Calculated properties

Compound, Case, Functional, Remark, Energy above the wurtzite film [meV per formula unit]
"layered hexagonal AlN co-doped with 16.7 cat% Mg and 16.7 cat% Hf, held flat", "on a wurtzite-phase (0001) template at +3% epitaxial strain, single quasirandom Al32Mg8Hf8N48 supercell", DFT-r2SCAN, not checked against measurements, 93.1
"layered hexagonal AlN co-doped with 8.33 cat% Mg and 8.33 cat% Si, held flat", "on a wurtzite-phase (0001) template at -3% epitaxial strain, single quasirandom Al40Mg4Si4N48 supercell", HSE06 on r2SCAN+rVV10 geometries, not checked against measurements, 662.0